[DFT-r2SCAN] Ag6Al5 [Cm]: interband ε2 at 3 eV = 9.5, interband ε2 at 5 eV = 3.2